Formula & Space group & Method & Result & experimental value \\
\hline
CuAlTe$_{2}$ & I$\bar{4}$2d, #122 & HSE06 & computed minimum direct energy gap 2.20 eV & band gap 2.06 eV \\
CsInSnTe$_{4}$ & I$\bar{4}$, #82 & r²SCAN+rVV10 & computed band gap E$_{g}$ 1.60 eV & - \\